First-principles data

Crystal  Symmetry  Case  Functional  Remark  Result
zinc-blende boron monoarsenide  -  Ta in an interstitial position, 1×10²⁰ cm⁻³ of defects in the +1 charge state, neglecting phonon-carrier scattering  PBEsol (partly with r²SCAN force constants) + T-matrix and Boltzmann transport  the same calculation in r2SCAN missed its lab check on dopants that give free carriers; from a small supercell, whose images affect the defect strongly  average phonon-defect scattering rate at 1.5 THz due to force-constant changes only 4.8 ns⁻¹; average phonon-defect scattering rate at 2 THz due to force-constant changes only 23 ns⁻¹; average phonon-defect scattering rate at 3 THz due to force-constant changes only 120 ns⁻¹; average phonon-defect scattering rate at 4 THz due to force-constant changes only 180 ns⁻¹; average phonon-defect scattering rate at 6 THz due to force-constant changes only 140 ns⁻¹; average phonon-defect scattering rate at 8 THz due to force-constant changes only 96 ns⁻¹
3C-carborundum  -  B at the Si position, 1×10²⁰ cm⁻³ of defects in the -1 charge state, neglecting phonon-carrier scattering  HSE06 (partly with r²SCAN force constants) + T-matrix and Boltzmann transport  the same calculation in r2SCAN missed its lab check on dopants that give free carriers; the defect's scattering is probably a little low  average phonon-defect scattering rate at 2 THz due to force-constant changes only 0.0035 ns⁻¹; average phonon-defect scattering rate at 3 THz due to force-constant changes only 0.024 ns⁻¹; average phonon-defect scattering rate at 4 THz due to force-constant changes only 0.11 ns⁻¹; average phonon-defect scattering rate at 6 THz due to force-constant changes only 0.99 ns⁻¹; average phonon-defect scattering rate at 8 THz due to force-constant changes only 5.3 ns⁻¹; average phonon-defect scattering rate at 12 THz due to force-constant changes only 27 ns⁻¹
wurtzite aluminium nitride  P6₃mc  Ag at the Al position, 1×10²⁰ cm⁻³ of defects in the -2 charge state, neglecting phonon-carrier scattering  HSE06 (partly with r²SCAN force constants) + T-matrix and Boltzmann transport  the same calculation in r2SCAN missed its lab check on dopants that give free carriers; the defect's scattering is probably a little low; from a small supercell, whose images affect the defect strongly  average phonon-defect scattering rate at 2 THz due to force-constant changes only 0.52 ns⁻¹; average phonon-defect scattering rate at 3 THz due to force-constant changes only 3.4 ns⁻¹; average phonon-defect scattering rate at 4 THz due to force-constant changes only 34 ns⁻¹; average phonon-defect scattering rate at 6 THz due to force-constant changes only 110 ns⁻¹; average phonon-defect scattering rate at 8 THz due to force-constant changes only 140 ns⁻¹; average phonon-defect scattering rate at 12 THz due to force-constant changes only 140 ns⁻¹
zinc-blende GaAs  F-43m  Se on As's site, charge +1, no free-carrier scattering, 1e20 defects/cm³  HSE06 (partly with r²SCAN force constants) + T-matrix and Boltzmann transport  the same calculation in r2SCAN missed its lab check on dopants that give free carriers; the defect's scattering is probably a little low  average phonon-defect scattering rate at 0.5 THz due to force-constant changes only 0.0023 ns⁻¹; average phonon-defect scattering rate at 1 THz due to force-constant changes only 0.049 ns⁻¹; average phonon-defect scattering rate at 1.5 THz due to force-constant changes only 0.55 ns⁻¹; average phonon-defect scattering rate at 2 THz due to force-constant changes only 4.4 ns⁻¹; average phonon-defect scattering rate at 3 THz due to force-constant changes only 6.5 ns⁻¹; average phonon-defect scattering rate at 4 THz due to force-constant changes only 4.2 ns⁻¹
B4 zinc monoxide  -  Sb at the Zn position, 1×10²⁰ cm⁻³ of defects in the +3 charge state, neglecting phonon-carrier scattering  PBEsol (partly with r²SCAN force constants) + T-matrix and Boltzmann transport  the same calculation in r2SCAN missed its lab check on dopants that give free carriers; the defect's scattering is probably a little low; the change in the bonds probably reaches beyond the atoms calculated  average phonon-defect scattering rate at 1.5 THz due to force-constant changes only 80 ns⁻¹; average phonon-defect scattering rate at 2 THz due to force-constant changes only 38 ns⁻¹; average phonon-defect scattering rate at 3 THz due to force-constant changes only 92 ns⁻¹; average phonon-defect scattering rate at 4 THz due to force-constant changes only 78 ns⁻¹
carbon (C)  Fd-3m  substitutional O atom, 1×10²⁰ cm⁻³ of defects in the +2 charge state, neglecting phonon-carrier scattering  r²SCAN + T-matrix and Boltzmann transport  this method missed its lab check on dopants that give free carriers  average phonon-defect scattering rate at 4 THz due to force-constant changes only 2.0 ns⁻¹; average phonon-defect scattering rate at 6 THz due to force-constant changes only 21 ns⁻¹; average phonon-defect scattering rate at 8 THz due to force-constant changes only 370 ns⁻¹; average phonon-defect scattering rate at 12 THz due to force-constant changes only 77 ns⁻¹; average phonon-defect scattering rate at 16 THz due to force-constant changes only 40 ns⁻¹; average phonon-defect scattering rate at 24 THz due to force-constant changes only 67 ns⁻¹
ZnInGaO4  R3m  Au on Ga's site, ordered model, neutral, 1e20 defects/cm³  HSE06 (partly with r²SCAN force constants) + T-matrix and Boltzmann transport  the same calculation in r2SCAN missed its lab check; the real, disordered material conducts heat much less well  average phonon-defect scattering rate at 0.5 THz due to force-constant changes only 0.013 ns⁻¹; average phonon-defect scattering rate at 1 THz due to force-constant changes only 0.20 ns⁻¹; average phonon-defect scattering rate at 1.5 THz due to force-constant changes only 1.1 ns⁻¹; average phonon-defect scattering rate at 2 THz due to force-constant changes only 6.5 ns⁻¹; average phonon-defect scattering rate at 3 THz due to force-constant changes only 50 ns⁻¹; average phonon-defect scattering rate at 4 THz due to force-constant changes only 44 ns⁻¹
diamond cubic elemental silicon  Fd-3m  substitutional Ag atom, 1×10²⁰ cm⁻³ of defects in the +1 charge state, neglecting phonon-carrier scattering  r²SCAN + T-matrix and Boltzmann transport  this method missed its lab check on dopants that give free carriers; rough, as its electronic state depends on the k-points; sensitive to a small gap between the defect's levels  average phonon-defect scattering rate at 1 THz due to force-constant changes only 2.4 ns⁻¹; average phonon-defect scattering rate at 1.5 THz due to force-constant changes only 27 ns⁻¹; average phonon-defect scattering rate at 2 THz due to force-constant changes only 350 ns⁻¹; average phonon-defect scattering rate at 3 THz due to force-constant changes only 190 ns⁻¹; average phonon-defect scattering rate at 4 THz due to force-constant changes only 170 ns⁻¹; average phonon-defect scattering rate at 6 THz due to force-constant changes only 130 ns⁻¹
zinc-blende gallium monophosphide  -  Mg in an interstitial position, 1×10²⁰ cm⁻³ of defects in the +2 charge state, neglecting phonon-carrier scattering  PBEsol (partly with r²SCAN force constants) + T-matrix and Boltzmann transport  the same calculation in r2SCAN missed its lab check on dopants that give free carriers; the defect's scattering is probably a little low  average phonon-defect scattering rate at 0.5 THz due to force-constant changes only 0.0032 ns⁻¹; average phonon-defect scattering rate at 1 THz due to force-constant changes only 0.071 ns⁻¹; average phonon-defect scattering rate at 1.5 THz due to force-constant changes only 0.63 ns⁻¹; average phonon-defect scattering rate at 2 THz due to force-constant changes only 5.4 ns⁻¹; average phonon-defect scattering rate at 3 THz due to force-constant changes only 72 ns⁻¹
cubic indium monoarsenide  F-43m  Si at the In position, 1×10²⁰ cm⁻³ of defects in the +1 charge state, neglecting phonon-carrier scattering  PBEsol (partly with r²SCAN force constants) + T-matrix and Boltzmann transport  the same calculation in r2SCAN missed its lab check on dopants that give free carriers; the defect's scattering is probably a little low; the host's gap nearly or wholly closes in this functional  average phonon-defect scattering rate at 0.5 THz due to force-constant changes only 0.032 ns⁻¹; average phonon-defect scattering rate at 1 THz due to force-constant changes only 1.7 ns⁻¹; average phonon-defect scattering rate at 1.5 THz due to force-constant changes only 31 ns⁻¹; average phonon-defect scattering rate at 2 THz due to force-constant changes only 48 ns⁻¹
zinc-blende InP  F-43m  Cl on P's site, charge +2, no free-carrier scattering, 1e20 defects/cm³  r²SCAN + T-matrix and Boltzmann transport  this method missed its lab check on dopants that give free carriers; the defect's scattering is probably a little low  average phonon-defect scattering rate at 0.5 THz due to force-constant changes only 0.095 ns⁻¹; average phonon-defect scattering rate at 1 THz due to force-constant changes only 2.9 ns⁻¹; average phonon-defect scattering rate at 1.5 THz due to force-constant changes only 49 ns⁻¹; average phonon-defect scattering rate at 2 THz due to force-constant changes only 49 ns⁻¹; average phonon-defect scattering rate at 3 THz due to force-constant changes only 52 ns⁻¹
α-aluminum(III) oxide  R-3c  Hf at the Al position, 1 × 10²⁰ cm⁻³ neutral defects, each with 1 unpaired spin  HSE06 (partly with r²SCAN force constants) + T-matrix and Boltzmann transport  the same calculation in r2SCAN missed its lab check; leaves out scattering by the defect's spin or reorientation; the force constants are rough  average phonon-defect scattering rate at 2 THz due to force-constant changes only 1.1 ns⁻¹; average phonon-defect scattering rate at 3 THz due to force-constant changes only 7.2 ns⁻¹; average phonon-defect scattering rate at 4 THz due to force-constant changes only 38 ns⁻¹; average phonon-defect scattering rate at 6 THz due to force-constant changes only 110 ns⁻¹; average phonon-defect scattering rate at 8 THz due to force-constant changes only 110 ns⁻¹; average phonon-defect scattering rate at 12 THz due to force-constant changes only 120 ns⁻¹
zinc-blende GeSi  -  Se at the Ge position, ordered structure, charge state +1, 1 unpaired electron, free-carrier scattering neglected, defect concentration 1 × 10²⁰ cm⁻³  r²SCAN + T-matrix and Boltzmann transport  this method missed its lab check on dopants that give free carriers; leaves out scattering by the defect's spin or reorientation; the real, disordered material conducts heat much less well  average phonon-defect scattering rate at 0.5 THz due to force-constant changes only 0.094 ns⁻¹; average phonon-defect scattering rate at 1 THz due to force-constant changes only 1.8 ns⁻¹; average phonon-defect scattering rate at 1.5 THz due to force-constant changes only 14 ns⁻¹; average phonon-defect scattering rate at 2 THz due to force-constant changes only 86 ns⁻¹; average phonon-defect scattering rate at 3 THz due to force-constant changes only 69 ns⁻¹; average phonon-defect scattering rate at 4 THz due to force-constant changes only 43 ns⁻¹
monoclinic gallium sesquioxide  -  Se at the O position, threefold-coordinated O site with two octahedral Ga neighbors, neutral charge state, defect concentration 1×10²⁰ cm⁻³  PBEsol (partly with r²SCAN force constants) + T-matrix and Boltzmann transport  the same calculation in r2SCAN missed its lab check  average phonon-defect scattering rate at 1.5 THz due to force-constant changes only 0.86 ns⁻¹; average phonon-defect scattering rate at 2 THz due to force-constant changes only 4.7 ns⁻¹; average phonon-defect scattering rate at 3 THz due to force-constant changes only 30 ns⁻¹; average phonon-defect scattering rate at 4 THz due to force-constant changes only 77 ns⁻¹; average phonon-defect scattering rate at 6 THz due to force-constant changes only 68 ns⁻¹
boron nitride (BN)  F-43m  P at the B position, with 1 × 10²⁰ cm⁻³ of charge-neutral defects  PBEsol (partly with r²SCAN force constants) + T-matrix and Boltzmann transport  the same calculation in r2SCAN missed its lab check; from a small supercell, whose images affect the defect strongly  average phonon-defect scattering rate at 3 THz due to force-constant changes only 0.32 ns⁻¹; average phonon-defect scattering rate at 4 THz due to force-constant changes only 1.1 ns⁻¹; average phonon-defect scattering rate at 6 THz due to force-constant changes only 9.6 ns⁻¹; average phonon-defect scattering rate at 8 THz due to force-constant changes only 97 ns⁻¹; average phonon-defect scattering rate at 12 THz due to force-constant changes only 75 ns⁻¹; average phonon-defect scattering rate at 16 THz due to force-constant changes only 110 ns⁻¹
diamond-cubic germanium  Fd-3m  substitutional Si atom, with 1 × 10²⁰ cm⁻³ of charge-neutral defects  HSE06 (partly with r²SCAN force constants) + T-matrix and Boltzmann transport  the same calculation in r2SCAN missed its lab check  average phonon-defect scattering rate at 0.5 THz due to force-constant changes only 0.00018 ns⁻¹; average phonon-defect scattering rate at 1 THz due to force-constant changes only 0.0034 ns⁻¹; average phonon-defect scattering rate at 1.5 THz due to force-constant changes only 0.026 ns⁻¹; average phonon-defect scattering rate at 2 THz due to force-constant changes only 0.44 ns⁻¹; average phonon-defect scattering rate at 3 THz due to force-constant changes only 2.5 ns⁻¹; average phonon-defect scattering rate at 4 THz due to force-constant changes only 2.2 ns⁻¹
bixbyite diindium trioxide  -  N at the O position, 1 × 10²⁰ cm⁻³ neutral defects, each with 1 unpaired spin  HSE06 (partly with r²SCAN force constants) + T-matrix and Boltzmann transport  the same calculation in r2SCAN missed its lab check; leaves out scattering by the defect's spin or reorientation  average phonon-defect scattering rate at 0.5 THz due to force-constant changes only 0.013 ns⁻¹; average phonon-defect scattering rate at 1 THz due to force-constant changes only 0.20 ns⁻¹; average phonon-defect scattering rate at 1.5 THz due to force-constant changes only 1.1 ns⁻¹; average phonon-defect scattering rate at 2 THz due to force-constant changes only 3.9 ns⁻¹; average phonon-defect scattering rate at 3 THz due to force-constant changes only 18 ns⁻¹; average phonon-defect scattering rate at 4 THz due to force-constant changes only 18 ns⁻¹
magnesium monoxide (MgO)  Fm-3m  Cr at the Mg position, defect charge +1, spin moment 3 μB, concentration 1·10²⁰ cm⁻³, neglecting scattering by free electrons and holes  HSE06 (partly with r²SCAN force constants) + T-matrix and Boltzmann transport  the same calculation in r2SCAN missed its lab check on dopants that give free carriers; the defect's scattering is probably a little low; leaves out scattering by the defect's spin or reorientation  average phonon-defect scattering rate at 2 THz due to force-constant changes only 0.013 ns⁻¹; average phonon-defect scattering rate at 3 THz due to force-constant changes only 0.068 ns⁻¹; average phonon-defect scattering rate at 4 THz due to force-constant changes only 0.25 ns⁻¹; average phonon-defect scattering rate at 6 THz due to force-constant changes only 3.4 ns⁻¹; average phonon-defect scattering rate at 8 THz due to force-constant changes only 28 ns⁻¹; average phonon-defect scattering rate at 12 THz due to force-constant changes only 78 ns⁻¹
B3 aluminum monophosphide  -  Ta at the Al position, neutral defect with 2 unpaired electrons, concentration 1 × 10²⁰ cm⁻³  r²SCAN + T-matrix and Boltzmann transport  this method missed its lab check; leaves out scattering by the defect's spin or reorientation  average phonon-defect scattering rate at 1 THz due to force-constant changes only 0.058 ns⁻¹; average phonon-defect scattering rate at 1.5 THz due to force-constant changes only 0.32 ns⁻¹; average phonon-defect scattering rate at 2 THz due to force-constant changes only 1.2 ns⁻¹; average phonon-defect scattering rate at 3 THz due to force-constant changes only 10 ns⁻¹; average phonon-defect scattering rate at 4 THz due to force-constant changes only 45 ns⁻¹; average phonon-defect scattering rate at 6 THz due to force-constant changes only 34 ns⁻¹